Computed values

At the ωB97M-V/C-PCM//B3LYP-D4 level, aqueous-phase rupture of the Mo–N linkage in MoO2(OH)-NHMoO2OH, a molecular model of surface-oxidised molybdenum nitride, by water alone (3 further explicit waters, in pure water, hydrolysis) (remark: this method missed its lab check; includes the metal's uptake of water; the metal may hold too few waters; forms with a further bridge, which can be much lower, were left out) shows a ΔG(separated reactants → reactant complex) at 25 °C of -31.4 kJ/mol, a Gibbs free energy of activation for Mo–N bond cleavage at 25 °C relative to the separated reactants of -1.4 kJ/mol and a product-complex free energy at 25 °C, referenced to the free reactants of -92.3 kJ/mol. According to ωB97M-V/SMD//B3LYP-D4, the aqueous cleavage of the Si-N bond of Si(NH2)F2-N(SiH3)2 (a cluster model of silicon nitride) by H2F3⁻ (3 further explicit waters, etchant at 1 mol/L, associative path) (remark: this method missed its lab check) has a ΔG(separated reactants → reactant complex) at 25 °C of 31.1 kJ/mol, a ΔG‡(TS1) vs. separated reactants (Si–F formation + H transfer, 25 °C) of 34.9 kJ/mol, a Gibbs free energy at 25 °C of adduct intermediate Int1 referenced to the infinitely separated reactants of -5.3 kJ/mol, a Gibbs free energy of the second intermediate (adduct) relative to the separated reactants at 25 °C of -35.5 kJ/mol, a Gibbs free energy of TS3 (Si–F bond formation with H transfer) relative to the separated reactants at 25 °C of -23.5 kJ/mol and an Int3 adduct free energy vs. free reactants (25 °C) of -76.4 kJ/mol. At the PBE0-D3(BJ)/SMD//B3LYP-D4 level, the aqueous cleavage of the Si-O bond of SiF-O at a corner of the cube Si8O12, whose other corners bear H (a cluster model of SiO2) by F⁻ (3 further explicit waters, etchant at 1 mol/L, associative path) (remark: this method missed its lab check) shows a ΔG(separated reactants → reactant complex) at 25 °C of 37.4 kJ/mol, a relative Gibbs energy of TS1 (Si-F formation, 25 °C, separated reactants taken as zero) of 47.5 kJ/mol, a relative Gibbs energy of the intermediate adduct (25 °C, separated reactants taken as zero) of 25.8 kJ/mol, a ΔG_TS2 relative to the free reactants (Si-O breaking, T = 25 °C) of 71.4 kJ/mol and a product-complex free energy at 25 °C, referenced to the free reactants of 13.4 kJ/mol. According to PBE0-D3(BJ)/SMD//B3LYP-D4, H3O⁺-mediated Ta–O bond hydrolysis in TaO(OH)2–OTaO(OH)2 (Ta2O5 cluster model) in aqueous solution (2 further explicit waters, etchant at 1 mol/L, hydrolysis) (remark: this method missed its lab check; includes the metal's uptake of water; the metal may hold too few waters; forms with a further bridge, which can be much lower, were left out) has a ΔG(separated reactants → reactant complex) at 25 °C of -64.7 kJ/mol. According to r2SCAN-D4/SMD//B3LYP-D4, the aqueous oxidation of the Si-H bond of Si(SiH3)F2-H (a cluster model of silicon) by H2O2 with NH3 (3 further explicit waters, etchant at 1 mol/L, its parts already together, multistep oxidation) (remark: this method missed its lab check) has a ΔG(separated reactants → reactant complex) at 25 °C of 23.6 kJ/mol, a ΔG‡(TS1) vs. separated reactants (Si–O formation + H transfer, 25 °C) of 24.0 kJ/mol, a relative Gibbs energy of the intermediate adduct (25 °C, separated reactants taken as zero) of -18.7 kJ/mol, a relative Gibbs energy of TS2 at 25 °C (forming H-O, breaking Si-H and O-O, transferring H, separated reactants = 0) of -3.9 kJ/mol and a product-complex free energy at 25 °C, referenced to the free reactants of -471.0 kJ/mol. According to PBE0-D3(BJ)/SMD//B3LYP-D4, the reaction in which aqueous H2O2 retains its O–O bond while splitting the W–N bond of a WO2(OH)-NHWO2OH cluster mimicking an oxidized tungsten nitride surface (3 further explicit waters, etchant at 1 mol/L, a path on which the metal first binds the new group) (remark: this method missed its lab check; includes the metal's uptake of water; the metal may hold too few waters; forms with a further bridge, which can be much lower, were left out) has a ΔG(separated reactants → reactant complex) at 25 °C of -25.1 kJ/mol, a relative Gibbs energy of TS1 (W-O formation, 25 °C, separated reactants taken as zero) of -16.3 kJ/mol, a relative free energy of the pre-cleavage intermediate carrying a new non-aqua ligand on the metal (25 °C, sum of isolated reactants set to zero) of -23.3 kJ/mol, a ΔG_TS2 relative to the free reactants (W-N breaking, T = 25 °C) of -6.5 kJ/mol and a product-complex free energy at 25 °C, referenced to the free reactants of -112.9 kJ/mol. At the r2SCAN-D4/SMD//B3LYP-D4 level, TaO(OH)2–OTaO(OH)2 + H2O (aqueous Ta–O cleavage, Ta2O5 cluster model) (no further explicit waters, etchant at 1 mol/L, hydrolysis) (remark: this method missed its lab check; includes the metal's uptake of water; the metal may hold too few waters; forms with a further bridge, which can be much lower, were left out) shows a ΔG(separated reactants → reactant complex) at 25 °C of -16.6 kJ/mol, a Gibbs free energy of activation for Ta–O bond cleavage at 25 °C relative to the separated reactants of 29.7 kJ/mol and a product-complex free energy at 25 °C, referenced to the free reactants of 12.5 kJ/mol. According to LC-ωPBE-D3(BJ)/SMD//B3LYP-D4, attack by H2O2, with retention of its O–O bond, that ruptures the Sn–O bond of a Sn(OH)2F-OSn(OH)3 cluster representing SnO2 in aqueous medium (3 further explicit waters, etchant at 1 mol/L, a path on which the metal first binds the new group) (remark: this method missed its lab check; includes the metal's uptake of water; the metal may hold too few waters; forms with a further bridge, which can be much lower, were left out) has a ΔG(separated reactants → reactant complex) at 25 °C of -82.7 kJ/mol, a relative Gibbs energy of TS1 (Sn-O formation, 25 °C, separated reactants taken as zero) of -65.6 kJ/mol, a Gibbs free energy at 25 °C of intermediate Int1 (after the metal binds a new ligand other than water, before bond cleavage) referenced to the infinitely separated reactants of -93.5 kJ/mol, a ΔG of TS2 vs. separated reactants (H transfer, 25 °C) of -70.5 kJ/mol, a Gibbs free energy change at 25 °C from the separated reactants to the second intermediate, with the bond intact and a new non-water ligand on the metal center of -97.6 kJ/mol and a relative Gibbs energy of TS3 (Sn-O scission and H transfer, 25 °C, separated reactants = 0) of -49.3 kJ/mol. At the ωB97M-V/SMD//B3LYP-D4 level, Ge-O bond rupture in the SiGe-oxide model cluster Ge(OH)3-OSiH3 by the F⁻ anion in aqueous media (1 further explicit water, etchant at 1 mol/L, associative path) (remark: this method missed its lab check; with so few waters the separated reactants lie too high, so the etchant seems too reactive) shows a ΔG(separated reactants → reactant complex) at 25 °C of -11.4 kJ/mol, a relative Gibbs energy of TS1 (Ge-F formation, 25 °C, separated reactants taken as zero) of -5.8 kJ/mol, a relative Gibbs energy of the intermediate adduct (25 °C, separated reactants taken as zero) of -38.9 kJ/mol, a ΔG_TS2 relative to the free reactants (Ge-O breaking, T = 25 °C) of 22.2 kJ/mol and a product-complex free energy at 25 °C, referenced to the free reactants of -24.9 kJ/mol. According to ωB97M-V/SMD//B3LYP-D4, Si-N bond cleavage in Si(NHSiH3)2(NH2)-NH2 (silicon nitride cluster model) by HO2⁻ in water, O-O bond of HO2⁻ retained (3 further explicit waters, etchant at 1 mol/L, associative path) (remark: this method missed its lab check) has a ΔG(separated reactants → reactant complex) at 25 °C of 22.1 kJ/mol, a relative Gibbs energy of TS1 (Si-O formation, 25 °C, separated reactants taken as zero) of 37.1 kJ/mol, a Gibbs free energy at 25 °C of adduct intermediate Int1 referenced to the infinitely separated reactants of 23.9 kJ/mol, a ΔG of TS2 vs. separated reactants (H transfer, 25 °C) of 36.6 kJ/mol, a Gibbs free energy of the second intermediate (adduct) relative to the separated reactants at 25 °C of 12.2 kJ/mol and an Int3 adduct free energy vs. free reactants (25 °C) of 18.6 kJ/mol. According to ωB97M-V/C-PCM//B3LYP-D4, aqueous H2O2/NH3 oxidation of the edge SiH2-Si bond on an H-terminated Si10 cage representing Si(100) (3 further explicit waters, etchant at 1 mol/L, its parts already together, multistep oxidation) (remark: this method missed its lab check) has a ΔG(separated reactants → reactant complex) at 25 °C of 35.5 kJ/mol, a relative Gibbs energy of TS1 (Si-O formation, 25 °C, separated reactants taken as zero) of 62.1 kJ/mol, a relative Gibbs energy of the intermediate adduct (25 °C, separated reactants taken as zero) of 50.4 kJ/mol, a ΔG(25 °C) for separated reactants → TS2 (Si–Si and O–O cleavage with Si–O formation and H transfer) of 89.5 kJ/mol and a product-complex free energy at 25 °C, referenced to the free reactants of -426.7 kJ/mol. According to r2SCAN-D4/SMD//B3LYP-D4, the H3PO4-assisted reaction of H2O with Si(SiH3)2(OH)-H (Si cluster model) that breaks the Si–H bond in aqueous solution (3 further explicit waters, etchant at 1 mol/L, associative path) (remark: this method missed its lab check) has a ΔG(separated reactants → reactant complex) at 25 °C of 12.2 kJ/mol, a G(TS1) − ΣG(isolated reactants) at 25 °C (Si–O bond formation and 2 H transfers) of 88.0 kJ/mol, a Gibbs free energy at 25 °C of adduct intermediate Int1 referenced to the infinitely separated reactants of 80.8 kJ/mol, a Gibbs free energy of the second intermediate (adduct) relative to the separated reactants at 25 °C of 92.5 kJ/mol, a free energy of the third TS referenced to infinitely separated reactants (Si–H breaks and H transfer) at 25 °C of 85.8 kJ/mol and a product-complex free energy at 25 °C, referenced to the free reactants of -58.5 kJ/mol. At the ωB97M-V/C-PCM//B3LYP-D4 level, the reaction of aqueous HF2⁻ and NH4⁺ with SiH2(SiH3)-H that breaks its Si-H bond (a cluster representing silicon) (3 further explicit waters, etchant at 1 mol/L, its parts already together, associative path) (remark: this method missed its lab check) shows a ΔG(separated reactants → reactant complex) at 25 °C of 38.9 kJ/mol, a ΔG‡(TS1) vs. separated reactants (Si–F formation + H transfer, 25 °C) of 78.6 kJ/mol, a relative Gibbs energy of the intermediate adduct (25 °C, separated reactants taken as zero) of 74.0 kJ/mol, a ΔG‡ of TS2 (Si–H scission with H transfer, 25 °C) measured from the separated reactants of 77.6 kJ/mol and a product-complex free energy at 25 °C, referenced to the free reactants of -52.7 kJ/mol. According to LC-ωPBE-D3(BJ)/SMD//B3LYP-D4, aqueous Zr-O scission with OH⁻ as the etching species (Zr(OH)3-OZr(OH)3 cluster for ZrO2) (1 further explicit water, etchant at 1 mol/L, hydrolysis) (remark: this method missed its lab check; includes the metal's uptake of water; the metal may hold too few waters; with so few waters the separated reactants lie too high, so the etchant seems too reactive; forms with a further bridge, which can be much lower, were left out) has a ΔG(separated reactants → reactant complex) at 25 °C of -88.2 kJ/mol, a Gibbs free energy of activation for Zr–O bond cleavage at 25 °C relative to the separated reactants of -32.7 kJ/mol and a product-complex free energy at 25 °C, referenced to the free reactants of -36.0 kJ/mol. According to ωB97M-V/C-PCM//B3LYP-D4, the aqueous SiF3-CH2SiH3 + NH2O⁻ reaction (Si-C bond broken, SiC or SiCO cluster model) (3 further explicit waters, etchant at 1 mol/L, associative path) (remark: this method missed its lab check) has a ΔG(separated reactants → reactant complex) at 25 °C of 33.1 kJ/mol, a Gibbs free energy at 25 °C of adduct intermediate Int1 referenced to the infinitely separated reactants of -56.9 kJ/mol, a Gibbs free energy change ΔG on going from the separated reactants to the second TS (Si–O bond formation) at 25 °C of -15.9 kJ/mol, a Gibbs free energy of the second intermediate (adduct) relative to the separated reactants at 25 °C of -24.6 kJ/mol, a Gibbs energy ΔG of transition state 3 (involving 3 hydrogen transfers) at 25 °C referenced to the reactants at infinite separation of 13.3 kJ/mol and an Int3 adduct free energy vs. free reactants (25 °C) of -33.3 kJ/mol. At the r2SCAN-D4/SMD//B3LYP-D4 level, the aqueous cleavage of the In-O bond of In(OH)2(H2O)-OIn(OH)2(H2O) (a cluster model of In2O3) by OH⁻ (3 further explicit waters, etchant at 1 mol/L, hydrolysis) (remark: this method missed its lab check; includes the metal's uptake of water; the metal may hold too few waters; forms with a further bridge, which can be much lower, were left out) shows a ΔG(separated reactants → reactant complex) at 25 °C of -75.5 kJ/mol and a product-complex free energy at 25 °C, referenced to the free reactants of -55.3 kJ/mol.